First-principles data

According to PBEsol on rescaled r2SCAN geometries, a free-standing (100) nanofilm (thickness 1.71 nm) of metallic rhodium (space group Fm-3m) ([001] transport, 9 ML slab, 300 K) (remark: not checked against measurements) has a ballistic conductance per width G/W at -0.2 eV relative to the Fermi level of 41.7 G₀/nm, a ballistic conductance per width G/W at -0.1 eV relative to the Fermi level of 40.0 G₀/nm, a ballistic conductance per width G/W at +0.1 eV relative to the Fermi level of 43.7 G₀/nm and a ballistic conductance per width G/W at +0.2 eV relative to the Fermi level of 42.8 G₀/nm.
At the DD-r2SCAN level, a K_Ga center in α-gallium mononitride (overall spin moment 1 μB when the defect charge is -1, 0 μB when it is -2) (remark: from an extrapolated curve; such barriers missed their lab check, and real ones can be far lower) shows an Eb,p (classical, CC diagram, q = -2 before capture) of 0.72 eV.
According to DD-PBE0 on HSE06 geometries, the H_i–Ti_Hf complex in monoclinic hafnium dioxide (0 charge state, S = 1/2, symmetry close to C1) has a total hydrogen spin population of 0.01 electrons, a total hafnium spin population of 0.02 electrons, a total oxygen spin population of 0.08 electrons and a total titanium spin population of 0.90 electrons.
At the ωB97M-V/SMD//B3LYP-D4 level, aqueous Si-O scission with HF2⁻ as the etching species (Si(OH)2F-OSi(OH)3 cluster for SiO2) (associative attack at 1 molar etchant, with 3 more water molecules included explicitly) (remark: this method missed its lab check; the change with temperature is unreliable) shows a Gibbs free energy of activation ΔG‡ at 80 °C for the greatest climb from the reactants or any previously reached minimum of 44.6 kJ mol⁻¹ and a per-bond log10 TST rate (rate in s⁻¹) for 1 M etchant at T = 80 °C of 6.3.
At the harmonic transition-state theory on optB88-vdW//rev-vdW-DF2 level, the reaction MoO2Cl2* → MoOCl2* + O* on Mo(321) precovered with 10.8 H per nm² (1.11 nm² cell) (remark: the same calculation in rev-vdW-DF2 missed its lab check on clean surfaces' barriers; the layer rearranges into a higher form than its reference, and a lower one may exist; may be too fast, as any rise to the separated fragments isn't counted) shows a common logarithm of the reaction probability per surface collision from the gas phase at 300 °C, layer blocking not included of 0.0.
According to rev-vdW-DF2//r2SCAN+rVV10, (1,3-cyclohexadiene)(p-cymene)ruthenium adsorbed on Cu2O(100) with 5.6 bridging OH/nm² (model of native copper oxide) (slab cell with a surface area of 1.43 nm²) (remark: not checked against measurements; crowded by its periodic images) has an adsorption energy of the intact molecule, negative when bound of -1.01 eV.
According to r2SCAN ΔSCF, the metal atom (of those within 4 Å) whose 1s level changes most at an O vacancy (charge +2) in In-Ga-O in the amorphous phase (In:Ga at. ratio 2:1) (remark: not checked against measurements; a learned potential made the glass; without the cell's charged background, about 0.2 eV higher per unit of positive charge; some sites aren't minima in HSE06; some sites include a lasting rearrangement of the glass) has an average Ga 2p chemical shift at 4 gallium sites from the mean gallium binding energy in the defect-free film of 0.32 eV, a min. ΔBE(Ga 2p) (4 Ga sites, vs. mean Ga BE of the defect-free film) of -0.16 eV and a Ga 2p chemical shift with respect to the average Ga 2p binding energy in the defect-free film, highest of 4 sites where that atom is gallium of 0.63 eV.
At the DFT (r2SCAN) level, an O atom (bonded to 1 In, 1 Ga and 1 Zn; 1.55 Å from the defect) at interstitial H (charge -1; as a hydroxyl; nearest metals Ga at 2.3 Å, In at 2.4 Å, Ga at 2.6 Å, Zn at 2.6 Å and In at 2.6 Å) in amorphous oxide with a metal composition of In:Ga:Zn = 1:2:1 (remark: not checked against measurements; a learned potential made the glass; metals trap two of the electrons, and in HSE06 such forms are almost never as stable as charge +1; includes a lasting rearrangement of the glass; without the cell's charged background, about 0.2 eV higher per unit of positive charge; with the core hole its sign may differ) shows an initial-state contribution to the O 1s binding energy shift from the average over O atoms in the defect-free film of -0.08 eV and an initial-state contribution to the O 1s binding energy shift, referenced to the same atom with no defect present of 0.20 eV.